DFT results

cubic Y2O3 (Ia-3), Ge on Y's site next to Ge on Y's site, charge +1, spin 1/2, on the Y site with 6 O at a mean 2.28 Å and the Y site with 6 O at a mean 2.28 Å, about C1 symmetry, nucleus: Y with 6 O at 2.22 to 2.48 Å, 3.69 Å from the atom with the most spin | HSE (remark: this charge is never the stable one; the isotropic part lacks core polarization) | ⁸⁹Y hyperfine A-tensor eigenvalue of smallest magnitude: -6.47 MHz | intermediate-magnitude principal component of A(⁸⁹Y): -6.52 MHz | largest-magnitude principal value of the ⁸⁹Y hyperfine tensor: -8.67 MHz